Computed values

We ran B3LYP-D4/C-PCM on TS1 of aqueous Ge-Si oxidation by H2O2 in the SiGe cluster model GeH2(SiH3)-SiH3 (1 further explicit water, etchant at 1 mol/L, multistep oxidation; at this point: Si-O forms) and found that its distance between the central Ge and the leaving Si is 2.395 Å and its magnitude of the imaginary frequency ν‡ is 92 1/cm.